Simulation summary

HfNb3N4 in Pm-3m was studied in r²SCAN, where its density of states within about 0.2 eV of the Fermi level equals 0.454 states/eV per atom.